Calculated properties

Task: estimate the DD-PBE0 on HSE06 geometries result for interstitial N neighboring Fe at the Ga position in alpha-GaN (charge +2, spin 2, about C1 symmetry, nucleus: N with 1 N at 1.18 Å, 1 Fe at 2.04 Å and 1 Ga at 2.24 Å, part of the defect, 2.04 Å from the atom with the most spin) (remark: may be spin-contaminated).
Answer: ¹⁴N isotropic hyperfine coupling constant 2.76 MHz, axial part b of the ¹⁴N hyperfine interaction (A∥ = a_iso + 2b) -2.16 MHz, ¹⁴N NQCC 4.00 MHz and N↑ − N↓ in the atom's Voronoi cell -0.156 electrons

Task: estimate the PBEsol on HSE06 geometries result for Be at the Al position neighboring Be at the Al position in wurtzite AlN (charge -1, spin 1/2, about Cs symmetry, nucleus: N with 1 Be at 1.73 Å and 3 Al at 1.88 to 1.90 Å, 3.29 Å from the atom with the most spin, mean of 2 alike).
Answer: ¹⁴N isotropic hyperfine coupling constant 1.69 MHz, axial part b of the ¹⁴N hyperfine interaction (A∥ = a_iso + 2b) 1.33 MHz, ¹⁴N NQCC -0.37 MHz and N↑ − N↓ in the atom's Voronoi cell 0.024 electrons

Task: estimate the DD-PBE0 on HSE06 geometries result for Ni at the B position in cubic B1 N1 [#216] (charge -1, spin 1, about Cs symmetry, nucleus: N with 3 B at 1.50 to 1.51 Å and 1 Ni at 1.82 Å, 1.82 Å from the atom with the most spin, mean of 2 alike).
Answer: ¹⁴N isotropic hyperfine coupling constant 5.72 MHz, axial part b of the ¹⁴N hyperfine interaction (A∥ = a_iso + 2b) 3.29 MHz, ¹⁴N NQCC -1.60 MHz and N↑ − N↓ in the atom's Voronoi cell 0.101 electrons